| compound | space group | functional | shortest C–O distance [Å] | shortest P–O distance [Å] | shortest Li–O distance [Å] | shortest Fe–O distance [Å] |
|---|---|---|---|---|---|---|
| Li2Fe(CO3)(PO4) | P-1 | r2SCAN+U | 1.25 | 1.53 | 1.92 | 1.97 |